Computed values

formula  symmetry  system  method  remark  substitution energy E_sub [eV]
hexagonal MgB₂  -  Mo(Mg), substitution level 1/8  DFT (PBEsol)  -  -0.89
D022 Al₃Ti  -  Zr(Al) (site 1 of 2), substitution level 1/27  OFR2  doubtful: it includes the strain energy of another functional's geometry  0.42
tantalum arsenide TaAs  I4₁md, tetragonal  Nb(As), substitution level 1/18  hybrid DFT (HSE06)  -  4.13
tungsten titanium molybdenum sulfide W₂TiMoS₈  P3m1, trigonal  Sb(Mo), substitution level 1/4  PET-OMAD-S (machine-learned potential)  doubtful: it includes the strain energy of another functional's geometry  5.38
barium gold sulfide Ba₂AuS₃  C2/m, monoclinic  As(Au), substitution level 1/5  DFT (PBEsol)  -  0.33
chalcopyrite InCuS₂  -  Ta(Cu), substitution level 1/8  SevenNet-l3i5 (machine-learned potential)  -  1.72
intermetallic TiRuAl₅  P4/mmm, tetragonal  Nb(Ti), substitution level 1/4  DFT (r2SCAN)  -  0.27
YCaO₂Cl  C2/m, monoclinic  I(Cl), substitution level 1/6  SevenNet-l3i5+D3(BJ) (machine-learned potential)  -  1.04
Cd₂La₂PSbO₂  P4mm, tetragonal  F(O), substitution level 1/8  SevenNet-0 (machine-learned potential)  -  -0.49
intermetallic Ta₃Ni  Pm-3n, cubic  Sc(Ta), substitution level 1/24  PET-OMAD-S (machine-learned potential)  -  0.21
V2CS  R-3m  P substituting for S, 1 in 7  DFT (LDA)  doubtful: it includes the strain energy of another functional's geometry  0.88
Al  P31m, trigonal  In(Al) (site 1 of 4), substitution level 1/54  MACE-MPA-0 (machine-learned potential)  -  0.80